DFT results

Cu2InAlTe4 (I-42m) | WC (remark: doubtful: it includes the strain energy of another functional's geometry) | formation energy per atom: -0.18 eV/atom
AgSbS2 (Pnma) | optPBE-vdW (remark: doubtful: it includes the strain energy of another functional's geometry) | formation energy per atom: -0.28 eV/atom; vs expt.: AgSbS2 (phase not stated): formation enthalpy = -103 kJ/mol, or -0.267 eV/atom (298 K, EMF)
Cr2GaN (#160) | r2SCAN (remark: doubtful: it includes the strain energy of another functional's geometry) | formation energy per atom: -0.24 eV/atom
Zr6CN2 (#162) | MACE-MPA-0 (machine-learned potential) | formation energy per atom: -1.06 eV/atom